First-principles data

The (001) surface of scheelite-type CaF4Zn (8.2 Å film) was studied in r²SCAN, where its γ_surf equals 0.6 J/m^2. GeSb2Se2Te2 in R3m was studied in r²SCAN, where its calculated largest gap near EF equals 0.205 eV and its calculated energy gap between occupied and unoccupied states equals 0.205 eV.